Simulation summary

Zn<sub>2</sub>SeTe in R3m, -2% biaxial strain in the (0001) plane by PET-MAD-S 1.6 (machine-learned potential) → lowest optical phonon at the zone centre (negative if imaginary) 53.01 cm⁻¹
Rb2CsScF6 in I4/m, tetragonal by LAK (remark: doubtful) → hole mass (harmonic mean over directions) 3.520 m_e